Compound & Case & Method & Remark & Energy of the initial state with respect to the neutral site plus free HF [eV] & Transition-state energy relative to the isolated neutral site and gas-phase HF [eV] & Relative energy of the final state (zero: separated neutral site and HF gas molecule) [eV] \\
\hline
O vacancy near the amorphous SiO$_{2}$/β-Ga$_{2}$O$_{3}$($\bar{2}$01) interface & 5.1 Å into the amorphous SiO2 from interface 1, total charge 0, reaction: Si-Si + HF → Si-F + H-Si & HISS & one path at one site in one model; an end point may not be fully relaxed; not checked against measurements & 0.19 & 1.77 & -1.53 \\